We ran SOGGA on tetragonal Co<sub>4</sub>GePtSi<sub>4</sub>V<sub>2</sub> (space group I4mm, #107) (at 2.5 GPa) and found that its magnetization M is 0.19 μ_B/atom. We ran DFT (PBEsol) on MnRuFeAl (space group F-43m) (remark: not the ground state) and found that its magnetization M is 0.51 μ_B/atom. When tetragonal Cu<sub>5</sub>CoAl<sub>4</sub> intermetallic (space group P4/mmm, #123) is calculated with DFT (PBEsol), the magnetization M is 0.11 μ_B/atom. When monoclinic Ca<sub>2</sub>RuCu<sub>3</sub>O<sub>6</sub> (calcium ruthenium copper oxide) (space group C2/m, #12) is calculated with hybrid DFT (HSE06), the magnetization M is 0.25 μ_B/atom. When orthorhombic Mo<sub>3</sub>Ru<sub>3</sub>Co<sub>2</sub> intermetallic (space group Pmm2, #25) is calculated with DFT (r2SCAN), the magnetization M is 0.34 μ_B/atom. When orthorhombic TiCrAs<sub>2</sub> (titanium chromium arsenide) (space group Pmc2<sub>1</sub>, #26) is calculated with DFT (PBEsol), the magnetization M is 0.50 μ_B/atom. We ran mBEEF on tetragonal FeCo<sub>5</sub>Al<sub>4</sub> intermetallic (space group P4/mmm, #123) and found that its magnetization M is 0.56 μ_B/atom. When LaMnSbO6 (space group P312) is calculated with hybrid DFT (HSE06), the magnetization M is 0.33 μ_B/atom. We ran hybrid DFT (HSE06) on trigonal Fe<sub>2</sub>Si (iron silicide) (space group P-3m1, #164) (-1.6% axial strain in the [0001] direction) and found that its magnetization M is 1.43 μ_B/atom. We ran DFT-LDA on Ca2Co3As4 (space group P4mm) and found that its magnetization M is 0.06 μ_B/atom. When Ni9GaGe2 (space group P4/mmm) is calculated with DFT (PBEsol), the magnetization M is 0.04 μ_B/atom. When trigonal Co<sub>3</sub>NiGa<sub>2</sub> intermetallic (space group P-3m1, #164) is calculated with DFT (PBEsol), the magnetization M is 0.32 μ_B/atom. We ran DFT (PBEsol) on rhombohedral NiRhF<sub>6</sub> (nickel rhodium fluoride) (space group R-3, #148) and found that its magnetization M is 0.37 μ_B/atom. When BaMn2PBi (space group I4mm) is calculated with DFT (PBEsol) (remark: not the ground state), the magnetization M is 0.77 μ_B/atom. When tetragonal MnNi<sub>2</sub>Al<sub>3</sub> intermetallic (space group P4/mmm, #123) is calculated with DFT-LDA, the magnetization M is 0.00 μ_B/atom. When monoclinic Pd<sub>6</sub>MnNiS<sub>8</sub> (palladium manganese nickel sulfide) (space group P2/m, #10) is calculated with DFT (PBEsol), the magnetization M is 0.22 μ_B/atom.